{"formula": "Ba2NbMoO6", "sg": "Fm-3m, No. 225", "xc": "DFT (r2SCAN)", "enthalpy of formation [eV atom⁻¹]": -2.9}